A surface Ga atom (bonded to 3 As, and to Co of the adsorbate; 0.3 Å below the adsorbate-free surface's top heavy atom) beside intact adsorbed CoCp(CO)2 on bare GaAs (110) substrate (at a coverage of 0.74/nm²) was studied in HSE06 ΔSCF on r2SCAN+rVV10 geometries (remark: its lab check passed, but had no case like this), where its E_B(Ga 2p3/2) − E_B(substrate Ga 2p3/2) equals 0.16 eV.